At the r²SCAN+rVV10 level, Y-substituted polar orthorhombic Hf0.5Zr0.5O2 with Y on 6.25% of cation sites and 1.56% of the O sites vacant to compensate it (epitaxial constraint: polar phase (001), biaxial strain -2%, orientation of lowest energy for this phase, 1 SQS, Hf15Zr15Y2O63) shows an effective coordination number of O of 3.4 and a mean bond length of O of 2.137 Å.